LiEuW2O8 (P2/c)
functional: r2SCAN
magnitude of the Eu spin magnetic moment with spin-orbit coupling: 5.90 Bohr magnetons
net spin magnetic moment including spin–orbit interaction: 5.98 μB per formula unit